Simulation summary

Task: estimate the SevenNet-0 (machine-learned potential) result for triclinic CuAg₈(001) surface (P1̄, no. 2) (slab thickness = 12.2 Å).
Answer: surface energy 0.87 J/m²

Task: estimate the PET-MAD-S 1.6 (machine-learned potential) result for tetragonal Cu₃Ag₇ (P4/mmm, no. 123).
Answer: elastic constant C44 51.08 GPa, Poisson's ratio (Hill average) 0.346, longitudinal speed of sound in a polycrystal 3.709 km/s, transverse speed of sound in a polycrystal 1.801 km/s and elastic Debye temperature 241.1 K

Task: estimate the DFT-HSE06 result for NbCo3C4 (Pm-3m).
Answer: energy of formation 0.69 eV per atom

Q: What does SevenNet-0+D3(BJ) (machine-learned potential) give for a neutral O monovacancy in orthorhombic Ba₃SiO (Imma, no. 74) (vs. pure elements, 30 atoms/cell)?
A: The defect formation energy is 5.65 eV.

Q: What does LDA+U give for orthorhombic MnRbKF₅ (Pmmm, no. 47) (remark: doubtful)?
A: The hole mass (harmonic mean over directions) is 1.482 m_e.

Q: What does r²SCAN+D4 give for a nanosheet of rhombohedral Po₃Bi₂ (R3̄m, no. 166) (3-layer)?
A: The ionization potential is 4.82 eV.

Q: What does DFT-HSE06 give for a neutral F vacancy in PbCo2F6 (P-31m) (27-atom cell, from the pure elements) (remark: doubtful: it includes the strain energy of another functional's geometry)?
A: The defect formation energy is 6.21 eV.

Q: What does DFT-PBEsol give for the (110) surface of Ti4Ru5Ga (P4/mmm) (4.3 Å film)?
A: The work function is 4.58 eV.

Q: What does DFT-HSE06 give for tetragonal Al₅CuPtCo(110) surface (P4mm, no. 99) (slab thickness = 4.0 Å) (remark: doubtful: it includes the strain energy of another functional's geometry)?
A: The surface energy is 1.38 J/m².

Q: What does vdW-DF-cx give for CaIr2B2 (Fddd) (remark: doubtful: it includes the strain energy of another functional's geometry)?
A: The energy of formation is -0.70 eV per atom.

Task: estimate the DFT-HSE06 result for cubic V₃Ti (Fm3̄m, no. 225).
Answer: density of states within about 0.4 eV of the Fermi level 1.325 states/eV per atom

Q: What does HSE12s give for monoclinic In₂Ag₆Au₃(001) surface (C2/m, no. 12) (slab thickness = 10.1 Å) (remark: doubtful)?
A: The density of states within about 0.2 eV of the Fermi level is 0.262 states/eV per atom.